Within DFT-LDA, the MgGeN2 (010) surface (No. 14) (9.8 Å thick film) (remark: doubtful: it includes the strain energy of another functional's geometry) is found to have a surface energy of 1.62 J/m².

Within r2SCAN+SOC, the KTlSe3 (110) surface (No. 36) (12.0 Å thick film) (remark: doubtful: it includes the strain energy of another functional's geometry) is found to have a surface energy of 0.20 J/m².

Within PET-OMAD-S (machine-learned potential), the ScZrRuIr (110) surface (No. 216) (11.4 Å thick film) is found to have a surface energy of 2.06 J/m².

Within MACE-MPA-0 (machine-learned potential), the TaNi (001) surface (No. 129) (17.3 Å thick film) is found to have a surface energy of 2.61 J/m².

The (010) surface of Ni7Al3 (C2/m) (7.3 Å film) was studied in HSE06 hybrid DFT (remark: doubtful: it includes the strain energy of another functional's geometry), where its surface energy equals 2.25 J/m².

the MgYCuP2 (11-20) surface (No. 156) (12.0 Å thick film) was studied in DFT (PBEsol), where its surface energy equals 1.15 J/m².

the VRu4Ge3 (100) surface (No. 139) (10.6 Å thick film) was studied in r2SCAN+D3(BJ)-ATM (remark: doubtful: it includes the strain energy of another functional's geometry), where its surface energy equals 1.64 J/m².

Within r2SCAN+rVV10+SOC, the CsScS2 (11-20) surface (No. 160) (13.4 Å thick film) is found to have a surface energy of 0.56 J/m².

the Ga3Al2As2Sb3 (100) surface (No. 119) (8.4 Å thick film) was studied in DFT (PBEsol) (remark: doubtful: the cells may differ in a second way, such as a distortion that only some of them made, so their differences needn't come from the stated change), where its surface energy equals 0.61 J/m².

Within SevenNet-l3i5 (machine-learned potential), the LaIrSbO (100) surface (No. 129) (10.5 Å thick film) is found to have a surface energy of 0.72 J/m².

the δ-Cr (001) surface (6.2 Å thick film) was studied in r2SCAN meta-GGA, where its surface energy equals 3.77 J/m². In experiments on Cr (bcc, Im-3m), the mean surface energy is 2.2 J/m².

the BaMn2Ge2 (101) surface (No. 139) (7.7 Å thick film) was studied in HISS (remark: doubtful: it includes the strain energy of another functional's geometry), where its surface energy equals 1.36 J/m².

The (11-20) surface of Sr2IrZn (R3m) (6.5 Å film) was studied in r2SCAN+SOC (remark: doubtful: it includes the strain energy of another functional's geometry), where its surface energy equals 0.78 J/m².

Within PET-MAD-S 1.6 (machine-learned potential), the Zr6PdSe2 (10-10) surface (No. 189) (6.4 Å thick film) is found to have a surface energy of 1.30 J/m².

Within HSE06 hybrid DFT, the B19 VPt (001) surface (14.2 Å thick film) (remark: doubtful: it includes the strain energy of another functional's geometry) is found to have a surface energy of 2.13 J/m².

Within r2SCAN meta-GGA, the YHfCoAs2 (11-20) surface (No. 186) (8.0 Å thick film) is found to have a surface energy of 1.73 J/m².

the TiNbC (11-20) surface (No. 160) (4.6 Å thick film) was studied in optPBE-vdW (remark: doubtful: it includes the strain energy of another functional's geometry), where its surface energy equals 2.98 J/m².

the Be6NiZn (11-20) surface (No. 166) (3.7 Å thick film) was studied in r2SCAN+rVV10, where its surface energy equals 1.91 J/m².

Within r2SCAN+rVV10, the BaIrNiSi2 (100) surface (No. 119) (8.0 Å thick film) is found to have a surface energy of 1.33 J/m².

Within MACE-MPA-0 (machine-learned potential), the (0001) surface of Pt2AgTe3 (P-3m1) (10.3 Å film) is found to have a surface energy of 0.16 J/m².

the ZrTa2NbN4 (110) surface (No. 99) (11.0 Å thick film) was studied in HSE06 hybrid DFT (remark: doubtful: it includes the strain energy of another functional's geometry), where its surface energy equals 1.25 J/m².

the Sr2MgBi2 (110) surface (No. 36) (18.8 Å thick film) was studied in r2SCAN meta-GGA, where its surface energy equals 0.76 J/m².

Within rev-vdW-DF2, the Rh2O3 (100) surface (No. 60) (14.5 Å thick film) (remark: doubtful: it includes the strain energy of another functional's geometry) is found to have a surface energy of 1.78 J/m².

Within HSE06 hybrid DFT, the MgLaNiAl (110) surface (No. 36) (11.9 Å thick film) (remark: doubtful: it includes the strain energy of another functional's geometry) is found to have a surface energy of 1.29 J/m².